Computed values

Calculations on the reaction O-H* + Hf(NMe2)4 → O-Hf(NMe2)3* + HNMe2 (Hf(NMe2)4 = tetrakis(dimethylamido)hafnium) at a full inhibitor layer of aniline (bound by aniline → C6H6N* + H*; 1.4 per nm²) on dried amorphous SiO2 surface exposing strained Si sites (free OH density 1.4 nm⁻²) (1.45 nm² surface unit cell) with r²SCAN+rVV10 (remark: not checked against measurements; from a constrained structure, not a true saddle; one patch of a glass that a learned potential made; the slab has a lower form) yield a TS energy relative to separated reactants of -1.17 eV and a barrier height measured from the adsorbed state of 0.72 eV.